With r²SCAN, we obtain for BiSr3O6 (P2_1/c, No. 14) an ωp of 0.59 eV, a square root of the mean-square Fermi velocity of 0.83 ×10⁵ m/s, an electrical resistivity times electron MFP of 136 ×10⁻¹⁶ Ω m², a min. plasma freq. of 0.43 eV, a maximum plasma frequency of 0.75 eV and a ρ × λ (best axis) of 103 ×10⁻¹⁶ Ω m².

With r²SCAN, we obtain for Sn3La2 (P4/mbm, No. 127) an interband part of Im ε(ω) at a photon energy of 0.5 eV of 49, an interband part of Im ε(ω) at a photon energy of 0.75 eV of 38, an interband part of Im ε(ω) at a photon energy of 1 eV of 39, an interband part of Im ε(ω) at a photon energy of 1.25 eV of 38, an interband part of Im ε(ω) at a photon energy of 1.5 eV of 25 and an interband part of Im ε(ω) at a photon energy of 2 eV of 20.